DFT results

HISS run on interstitial O near the interface of amorphous SiO2 on amorphous InGaZnO4, 6.2 Å into the amorphous InGaZnO4 from interface 2, bonded to 1 In + 1 O + 1 Zn at charge +2, bonded to 2 Ga + 1 In + 1 Zn at charge -2 (remark: one site in one model; a metastable level in HSE06; not converged with the cell's size; an unsure charge correction; the same calculation in HSE06 missed its lab check) finished: transition level above valence band of amorphous InGaZnO4 (+2/+1) = 2.02 eV
DFT-r2SCAN run on polar orthorhombic (Pca21) Hf0.5Zr0.5O2 with Al on 3.12% of the cation sites and F on 1.56% of the anion sites, cell and ions relaxed to zero stress, single Zr16Hf15AlO63F SQS cell (remark: not checked against measurements) finished: mean optical permittivity = 4.80